First-principles data

Q: What does HSE06 on r²SCAN geometries give for Cu interstitial at the Ga core of the perfect 60° dislocation in GaAs (F-43m) (Burgers vector 1/2⟨110⟩, line along ⟨110⟩, glide plane (111), core structure: glide set, with a 5/7 ring and a single period, one defect per 16.0 Å of line) (remark: not checked against measurements)?
A: The ground-state charge of the core-segregated defect with EF at the middle of the band gap is -1 e and the lowest-formation-energy charge state in the bulk crystal, EF at midgap is 1 e.

Q: What does r²SCAN+rVV10 give for the dimer-reconstructed Ge(100)-(2×1) surface, each dimer atom capped by one H, after uptake of 3.1 HCl nm⁻² (cell area 1.28 nm²) (remark: a rebuilt layer, which a real surface needn't reach)?
A: The mean q_Bader(Ge) before modification, lifted surface Ge bonded to 2 added Cl atoms is 0.31 e, the mean net Bader charge after modification, lifted surface Ge atoms bonded to 2 added Cl atoms is 1.28 e, the bond length d_avg before modification (unbroken backbonds to Ge neighbors, lifted surface Ge coordinated to 2 added Cl) is 2.495 Å and the mean length after the modification step of the back bonds to germanium that remain intact, at a lifted surface germanium atom bonded to 2 of the added chlorine atoms is 2.433 Å.

Task: estimate the DFT-HSE06 result for the C(N)-V(N) associate in BN (F-43m) (charge +1, spin 1/2, about Cs symmetry, nucleus: B with 3 N at 1.50 Å, with the most spin).
Answer: nuclear quadrupole coupling constant of ¹¹B 3.25 MHz, nuclear quadrupole coupling asymmetry η 0.00, spin-up minus spin-down electron count in the atom's Voronoi cell 0.233 electrons, net s-electron spin within the atom's projector augmented-wave sphere 0.009 electrons and PAW-sphere p spin population of the atom 0.094 electrons

Q: What does LAK on r²SCAN geometries give for a Ga atom (bonded to 4 O; 2.52 Å from the defect) at interstitial H (charge +1; as a hydroxyl; nearest metals Ga at 2.5 Å, In at 2.6 Å, Ga at 2.6 Å, In at 2.6 Å and Ga at 2.7 Å) in amorphous InGaO_x (In/Ga = 1/5) (remark: such values missed their lab check; a learned potential made the glass)?
A: The ⁷¹Ga NMR quadrupolar coupling parameter C_Q is 22.2 MHz.

Q: What does DFT-HSE06 give for Al on Zr's site next to Si on Zr's site in monoclinic ZrO2 (P21/c) (charge 0, spin 1/2, about C1 symmetry, nucleus: O with 1 O at 2.12 Å and 3 Zr at 2.16 to 2.22 Å, with the most spin) (remark: a lower, rearranged state exists)?
A: The principal component of A(¹⁷O) with the smallest absolute value is 7.62 MHz, the oxygen-17 hyperfine interaction tensor eigenvalue with the middle absolute value is 8.79 MHz, the ¹⁷O principal hyperfine coupling constant (largest in magnitude) is -267 MHz and the core spin-polarisation contribution to A_iso(¹⁷O) is 79.3 MHz.

Task: estimate the r²SCAN + harmonic transition-state theory result for an O vacancy close to the interface between Al2O3 and the cation-terminated (001) surface of In0.5Ga0.5As (2.0 Å into the amorphous Al2O3 from interface 1, the upper cation-terminated (001) face of In0.5Ga0.5As against Al2O3, total charge +2, reaction: H in the O vacancy + H on a nearby anion → the vacancy + H2) (remark: one path at one site in one model; only H's modes are counted; no tunnelling; not checked against measurements).
Answer: KIE (kH/kD) of the forward reaction at 125 °C 3.1, KIE (kH/kD) of the forward reaction at 400 °C 2.0, KIE (kH/kD) of the reverse reaction at 125 °C 1.3 and KIE (kH/kD) of the reverse reaction at 400 °C 1.5

Q: What does DFT-PBEsol give for a single Ru adatom on Au(111) under 1.5% of biaxial tension (remark: not checked against measurements)?
A: The Ed (hopping, easiest direction) is 0.110 eV and the Ea (exchange mechanism, adatom with surface atom) is 0.662 eV.

Task: estimate the LAK on r²SCAN geometries result for an In atom (neighbours O at 2.08, 2.10, 2.15, 2.20, 2.36 and 2.54 Å; nearest metal Ga at 3.06 Å; 4.1 Å from the defect) at an O vacancy holding one H (charge 0; as H on metal; the missing O was bonded to 1 In, 1 Ga and 1 Zn; nearest metals Zn at 1.7 Å, Ga at 2.0 Å, In at 2.6 Å, Ga at 3.1 Å and Ga at 3.3 Å) in amorphous In-Ga-Zn oxide (In:Ga:Zn = 1:2:1) (remark: not checked against measurements; a learned potential made the glass; it may ionize in a larger cell; the isotropic part lacks core polarization; this form is never the stable one in HSE06).
Answer: ¹¹⁵In Fermi contact hyperfine coupling 64.8 MHz, ¹¹⁵In hyperfine interaction along the principal axis of weakest coupling 64.3 MHz, ¹¹⁵In HFCC (intermediate-magnitude principal component) 64.4 MHz and principal hyperfine parameter Aii of ¹¹⁵In (largest in magnitude) 65.8 MHz

Q: What does DFT-r2SCAN give for Bi diffusing by the vacancy mechanism in MoP (P-6m2) (Mo-site substitutional–vacancy pair, vacancy also on the Mo site) (remark: this method missed its lab check; a structure wasn't relaxed in its final electronic state; a saddle isn't fully relaxed; an upper bound)?
A: The extrinsic diffusion activation energy (fixed vacancy concentration) is 3.42 eV.

Q: What does r²SCAN+rVV10 give for the ligand transfer Cl* + H(Me2amd) → Me2amd* + HCl (Me2amd = N,N'-dimethylacetamidinate), which hands Me2amd to a top Hf atom (originally bonded to 4 O and 3 Cl) on Cl-terminated m-HfO2(-111) (9.2 Cl nm⁻²) (cell area 1.31 nm²) (remark: this method missed its lab check on barriers; a lower path may exist; a surface atom is also pulled from its site; includes a rearrangement after desorption; includes the strain of a crowded layer; the saddle may be that of another motion)?
A: The overall barrier including desorption (largest rise from any state to a later one) is 2.40 eV.

Task: estimate the DFT-HSE06 result for the Ga(Sn)-Ga(Sn) associate in rutile SnO2 (P42/mnm) (charge -1, spin 1/2, about Cs symmetry, nucleus: Sn with 6 O at 2.06 to 2.09 Å, 4.76 Å from the atom with the most spin, mean of 2 alike).
Answer: spin-up minus spin-down electron count in the atom's Voronoi cell 0.000 electrons

Q: What does PBEsol on r²SCAN geometries give for one impact of a neutral 25 eV Kr atom on initially bare Si(100), with buckled dimers (p(2×2)), after adding 13.5 F per nm² (incident along the normal, on a line that passes 0.72 Å from F 1.0 Å above the top and 1.81 Å from Si 0.2 Å below the top, slab at 0 K) (remark: not checked against measurements; a longer run might end differently; one trajectory, not a mean)?
A: The net impact-induced energy change after slab relaxation, counting departed species at rest and taking the unimpacted slab plus free projectile as zero is 1.79 eV.

Task: estimate the PBEsol ΔSCF on r²SCAN+rVV10 geometries result for a Si atom (in SiH2; bonded to 2 H, and to C and Si of the surface) of reacted SiH2 (turned into CH5Si (with CH3 from the slab, on Si)) on α-cristobalite SiO2(101) surface with 2.4 OSi(CH3)3 and 2.4 OH groups per nm² (adsorption density 0.61 nm⁻²) (remark: not checked against measurements; one of several forms of this termination; other products may be lower).
Answer: Si 2p3/2 core-level shift with respect to Si bound to 2 H atoms in gaseous SiH2 -3.66 eV

Q: What does DD-PBE0 on HSE06 geometries give for a Ru(Ga) center in wurtzite GaN (P63mc) (charge -1, spin 2, about Cs symmetry, nucleus: Ga with 4 N at 1.90 to 1.97 Å, 3.16 Å from the atom with the most spin, mean of 2 alike) (remark: the ground state is unsure)?
A: The CQ(⁶⁹Ga) is -12.6 MHz and the spin-up minus spin-down electron count in the atom's Voronoi cell is 0.011 electrons.

Q: What does r²SCAN+rVV10 give for a single Ga adatom on Al(100) (remark: this method missed its lab check on metal adatoms)?
A: The adatom adsorption energy, E_ads = E(slab+atom) − E(slab) − E(atom) is -2.981 eV.

Task: estimate the HSE06 on r²SCAN geometries result for an O atom (bonded to 2 In and 1 Ga at 1.81 to 2.15 Å) in amorphous InGaO_x (In/Ga = 1/2) (non-defective cell, melt-quench realization 6) (remark: such values missed their lab check; a learned potential made the glass).
Answer: ¹⁷O quadrupole coupling C_Q (eQV_zz/h) -4.25 MHz

Q: What does rev-vdW-DF2 give for the reaction Mo(CH2CHCH2)Cp(CO)2* → Mo(CH2CHCH2)Cp(CO)* + CO* on Mo(110) precovered with 11.4 H per nm² (1.75 nm² cell) (remark: this method missed its lab check on clean surfaces' barriers; the barrier may be far too high, as the top wasn't joined to the reactant; no saddle, as the path falls straight to the products)?
A: The maximum energy along the proposed reaction path, relative to the gas-phase reactant is -2.78 eV.

Q: What does LAK on r²SCAN geometries give for an O atom (bonded to 2 Ga and 1 Zn; 1.67 Å from the defect) at interstitial H (charge +1; as a hydroxyl; nearest metals Zn at 2.3 Å, Ga at 2.3 Å, Zn at 2.8 Å, Ga at 2.9 Å and Ga at 3.0 Å) in amorphous indium gallium zinc oxide with an atomic ratio of In:Ga:Zn = 1:3:2 (remark: such values missed their lab check; a learned potential made the glass; includes a lasting rearrangement of the glass)?
A: The ¹⁷O quadrupole coupling C_Q (eQV_zz/h) is 3.75 MHz.

Q: What does DFT-r2SCAN give for an O atom (bonded to 3 In and 1 Ga at 1.85 to 2.42 Å) in amorphous InGaO_x (In/Ga = 1/1) (non-defective cell, melt-quench realization 5) (remark: such values missed their lab check; a learned potential made the glass)?
A: The ¹⁷O quadrupole coupling C_Q (eQV_zz/h) is -2.18 MHz and the asymmetry parameter of the nuclear quadrupole interaction is 0.75.

Q: What does LAK on r²SCAN geometries give for an O atom (bonded to 3 In; 3.93 Å from the defect) at an O vacancy (charge +2; the missing O was bonded to 4 In; nearest metals In at 2.0 Å, In at 2.5 Å, In at 2.9 Å, In at 3.0 Å and Zn at 3.2 Å) in amorphous InZnO_x (In/Zn = 5/1) (remark: such values missed their lab check; a learned potential made the glass; includes a lasting rearrangement of the glass)?
A: The ¹⁷O quadrupole coupling C_Q (eQV_zz/h) is 3.54 MHz.

Q: What does DLPNO-CCSD(T)/CBS//B3LYP-D4 plus ωB97M-V/SMD solvation give for the aqueous-phase reaction between H2O2 and SiH2(OH)(GeH3) forming H2O and SiH(OH)2(GeH3) (undissociated species, c = 1 mol/L, pure H2O as implicit solvent only) (remark: checked against only a few measurements)?
A: The ΔG_rxn at 25 °C is -449.3 kJ/mol.

Q: What does rev-vdW-DF2 give for the reaction CH3CHCH* → CH3CCH* + H* on Al/Cu-terminated θ-CuAl2(101) (remark: this method missed its lab check)?
A: The transition-state energy relative to the adsorbed reactant is 1.20 eV.

Task: estimate the DFT-HSE06 result for O-site vacancy in 5:1 In:Ti amorphous oxide (cation atomic ratio) (averaged over 7 sites with 2 In and 1 Ti around the O site) (remark: a learned potential made the glass; not checked against measurements).
Answer: lowest single-hop vacancy migration barrier, charge +2 0.51 eV

Q: What does ωB97M-V//ωB97X-D3(BJ) give for gaseous RuO(HCOO)F3?
A: The singlet–triplet splitting E(T) − E(S) is 36.7 kJ/mol.